Computed values

Crystal; Symmetry; System; Theory; Calculated minimum direct energy gap [eV]
CN; Pnnm; -0.5% biaxial strain in the (010) plane; HSE06; 6.180